Calculated properties

Within r²SCAN, a neutral scandium monovacancy (VSc) (14-fold site) in tetragonal Sc3Ru4Si (P4/mmm) (32-atom cell) is found to have a density of states within about 0.4 eV of the Fermi energy of 0.773 states/eV per atom.
Within HSE, a (110) film of In2PSb (about 9 Å thick, with N for the outermost P) is found to have an EA of 4.0 eV.
Within r²SCAN, a lutetium-on-tantalum substitution (Lu_{Ta}) in trirutile Ta2VO6 (1 in 8) (remark: not the ground state) is found to have a calculated width of the largest electronic gap close to EF of 0.491 eV and a calculated HOMO-LUMO gap of 0.000 eV.
the (110) orthorhombic PbClBr surface (Pnma) (7.8 Å film) was studied in HISS (remark: doubtful: it includes the strain energy of another functional's geometry), where its surface energy per unit area equals 0.1 J m-2.